First-principles data

Q: What does r2SCAN give for a substitutional aluminum impurity at the zinc site in cubic Zn3BeS4 in P-43m, #215 (1 out of 12)?
A: The substitutional energy is 1.70 eV.

Task: estimate the r²SCAN+rVV10 result for a substitutional carbon impurity at the silicon site (next to 2 Ge and 2 Sn) in orthorhombic Sn3Ge3Si2 in Pmm2, #25 (1 out of 8).
Answer: substitutional energy 2.49 eV

Task: estimate the MACE-MPA-0 (machine-learned potential) result for a substitutional silver impurity at the lead site in rhombohedral ZrRu2PbO6 in R3, #146 (1 out of 4).
Answer: substitutional energy 1.03 eV

Task: estimate the HSE06 result for a substitutional magnesium impurity at the vanadium site in trigonal CV2 in P-3m1, #164 (1 out of 18) (remark: doubtful: it includes the strain energy of another functional's geometry).
Answer: substitutional energy 2.60 eV

Task: estimate the r²SCAN+SOC result for a substitutional gallium impurity at the aluminum site in tetragonal Al2YLa in P4/mmm, #123 (1 out of 16).
Answer: substitutional energy -0.43 eV

Q: What does r2SCAN give for a substitutional niobium impurity at the zirconium site in tetragonal Pt2IrZr in P4/mmm, #123 (1 out of 8)?
A: The substitutional energy is 1.29 eV.

Q: What does PBEsol give for a substitutional ruthenium impurity at the germanium site in cubic Fe13Ge3 in Pm-3m, #221 (1 out of 6)?
A: The substitutional energy is 1.24 eV.

Task: estimate the PET-MAD-S 1.6 (machine-learned potential) result for a substitutional tin impurity at the arsenic site in monoclinic Sc4GeAsTe2 in P2/m, #10 (1 out of 4).
Answer: substitutional energy 2.22 eV

Task: estimate the TM result for Y substituting for Sc in ScBr2I in C2/m (1 in 8) (remark: doubtful: it includes the strain energy of another functional's geometry).
Answer: substitutional energy -0.62 eV

Task: estimate the r2SCAN result for a substitutional silicon impurity at the phosphorus site (site 1 of 5) in orthorhombic Ga5In3P8 in Amm2, #38 (1 out of 16) (remark: doubtful).
Answer: substitutional energy 1.85 eV

Task: estimate the r2SCAN result for a substitutional lithium impurity at the aluminum site in B2 AlPd (1 out of 16) (remark: doubtful).
Answer: substitutional energy 0.00 eV

Q: What does r²SCAN+D3(BJ) give for a substitutional sulfur impurity at the oxygen site (site 2 of 2) in AlScO3 perovskite in Pnma, #62 (1 out of 24) (remark: doubtful: the cell isn't fully relaxed)?
A: The substitutional energy is 5.73 eV.

Task: estimate the r2SCAN result for a substitutional lithium impurity at the silver site in tetragonal AgPt2Sc in I4/mmm, #139 (1 out of 8).
Answer: substitutional energy -0.75 eV

Task: estimate the LDA result for a substitutional iodine impurity at the tellurium site (next to 3 Cu and 1 Sn) in monoclinic SnCu2Te3 in Cm, #8 (1 out of 15) (remark: doubtful: it includes the strain energy of another functional's geometry).
Answer: substitutional energy -0.25 eV

Task: estimate the MACE-MPA-0 (machine-learned potential) result for a substitutional zinc impurity at the titanium site in AlB2-type TiB2 (1 out of 8).
Answer: substitutional energy 5.06 eV

Task: estimate the r²SCAN+SOC result for Si substituting for Sb (site 3 of 7) in In2Ga5Sb7 in Cm (1 in 21) (remark: doubtful: it includes the strain energy of another functional's geometry).
Answer: substitutional energy 0.84 eV